First-principles data

When a neutral Lu vacancy (site 1 of 2) in YLu2ScO6 in R3 (30-atom cell, from the pure elements) is calculated with DFT-r2SCAN, the defect formation energy is 14.1 eV.
We ran DFT (LDA) on a neutral As vacancy (site 7 of 8) in indium aluminum arsenide (In₅Al₃As₈) in Cm, No. 8 (supercell size: 32 atoms, reference: pure elements) (remark: doubtful: it includes the strain energy of another functional's geometry) and found that its defect formation energy is 2.7 eV.